- oxygen vacancy with incorporated fluorine near the interface between amorphous Al2O3 and the amorphous InGaZnO4 beneath it, depth in a-InGaZnO4 = 2.5 Å, relative to interface 2: HSE (remark: one site in one model; a nearby site is lower; a lower state of another sort isn't counted; a lower structure may be missing; not checked against measurements) F binding energy relative to interstitial F 6.3 Å into a-InGaZnO4, positive if bound, E_F at the VBM of a-InGaZnO4 -0.98 eV, F binding energy relative to interstitial F 6.3 Å into a-InGaZnO4, positive if bound, E_F at midgap of a-InGaZnO4 1.64 eV